Calculated properties

- wurtzite ZnO (P63mc), Mg on Zn's site next to a vacancy of Zn, charge -1, spin 1/2, about Cs symmetry, nucleus: Zn with 4 O at 1.96 to 1.98 Å, 3.55 Å from the atom with the most spin: DD-PBE0 on HSE06 geometries (remark: the isotropic part lacks core polarization) isotropic hyperfine coupling constant of ⁶⁷Zn -1.85 MHz, Zn-67 anisotropic HFCC A_dip (A∥ = A_iso + 2A_dip) -0.11 MHz